## tellurium dioxide [Ima2, orthorhombic], N_O defect (site 2 of 3), 1 in 32
MS1 results
total spin magnetic moment of the cell: 1.007 μ_B
largest local magnetic moment (spin contribution): 0.193 μ_B

## perovskite potassium vanadium trifluoride, neutral Va_V defect, 40-atom cell, from the pure elements
PBEsol results
remark: not the ground state
formation enthalpy: -1.95 eV

## Fe-Rh-Pt compound Fe4RhPt [F-43m, cubic], neutral O_i defect, 24-atom cell, from the pure elements
PBEsol results
formation enthalpy: 0.94 eV

## Sc4PSe2S [P2/m, monoclinic], neutral P_Se defect (site 1 of 2), 32-atom cell
r2SCAN results
mean radial displacement of the defect's first coordination shell (positive outward): -0.136 Å
maximum host-atom displacement Δr_max: 0.141 Å

## Pd7GaAs2 (palladium gallium arsenide) [I4/mmm, tetragonal]
r2SCAN results
D(E) averaged from about 0.4 eV below to about 0.4 eV above E_F: 0.359 states/eV per atom

## WHg2TlF6 (tungsten mercury thallium fluoride) [Immm, orthorhombic]
PET-MAD-S 1.6 (machine-learned potential) results
remark: without LO-TO splitting
highest Γ-point phonon frequency: 626 1/cm

## Ag2AuGaF6 [C2/m]
SevenNet-l3i5 (machine-learned potential) results
remark: without LO-TO splitting
highest Γ-point phonon frequency: 492 1/cm

## ZrGe2N4 [R3m, rhombohedral]
PBEsol results
calculated largest energy gap near the Fermi level: 0.975 eV
calculated E_LUMO − E_HOMO: 0.975 eV

## HfNbPtS6 (hafnium niobium platinum sulfide) [P3m1, trigonal], neutral Pt_S defect (site 6 of 6), 36-atom cell
r2SCAN+D3(BJ) results
D(E) averaged from about 0.4 eV below to about 0.4 eV above E_F: 0.285 states/eV per atom

## Mg2Zn3S2O3 [P1]
r2SCAN results
calculated band gap: 2.24 eV

## InGa2AlSe6 (indium gallium aluminum selenide) [C2/c, monoclinic], (001) facet, 13.0 Å film
r2SCAN results
IP: 6.14 eV

## Al2WO6 (aluminum tungsten oxide) [P-31m, trigonal], (11-20) facet, 9.5 Å film
LDA results
calculated band gap: 2.52 eV

## Ca2MgO3 (calcium magnesium oxide) [Immm, orthorhombic], (010) facet, 11.6 Å film
MACE-MPA-0 (machine-learned potential) results
surface energy γ: 0.60 J m⁻²

## Zr3Ta5C8 (zirconium tantalum carbide) [Cm, monoclinic], neutral v_C defect (site 6 of 8), 48-atom cell, from the pure elements
PET-OMat-S (machine-learned potential) results
formation enthalpy: 0.76 eV

## indium bismuthide [Pmmn, orthorhombic], (010) facet, 14.1 Å film
HSE06 results
work function Φ: 3.94 eV

## Y-Zr-Al compound YZr3Al8 [R3m, rhombohedral], neutral v_Al defect (site 4 of 4), 36-atom cell, from the pure elements
SG4 results
remark: doubtful: it includes the strain energy of another functional's geometry
formation enthalpy: 2.22 eV